DFT results

1. Ba2O(OH)2 [C2/m, monoclinic], (20-1)-oriented surface: r2SCAN meta-GGA VBM depth below vacuum 4.0 eV
2. W2C [Pbcn]: r2SCAN meta-GGA magnetization M 0.0 μ_B/atom
3. Co2P [P-6]: r²SCAN+DMFT at 600 K with a fixed double counting, paramagnetic E_g (DMFT, paramagnetic) 0.0 eV, largest single-axis instantaneous local moment from dynamical mean-field theory 1.41 μB, DMFT long-time local moment along one axis in the paramagnetic state, maximum over sites 0.37 μB
4. η-Hf3N2 [R-3m]: r2SCAN meta-GGA incompressibility 223 GPa
5. rock-salt ScS: DFT (PBEsol) shear modulus G 58 GPa, Young's modulus E 149 GPa
6. Sc6Au5Cd [Cmmm, orthorhombic], (100)-oriented surface: r2SCAN meta-GGA WF 3.8 eV
7. CsBaBi [Pnma]: DD-r²SCANH with spin-orbit coupling calculated VBM–CBM gap 1.5 eV
8. Sc4Pd7Ge6 [Im-3m, cubic], (110)-oriented surface: r2SCAN meta-GGA γ_surf 1.5 J m-2
9. KFeAlH6 [P312]: HSE06 hybrid DFT calculated E_g^dir 3.56 eV
10. Ca3AsBr3 [Pm-3m]: HSE06 hybrid DFT calculated VBM–CBM gap 2.5 eV
11. Pd5InAs [P4/mmm]: r²SCAN+rVV10 shear modulus G 62 GPa, Young's modulus E 166 GPa
12. Li2AgF5 [C2/c]: r2SCAN meta-GGA mean atomic volume 12 Å³/atom